Computed values

Sc2VPt9 (P4/mmm), neutral C interstitial, 24-atom cell; TASK (remark: doubtful); total spin moment per cell 2.238 Bohr magnetons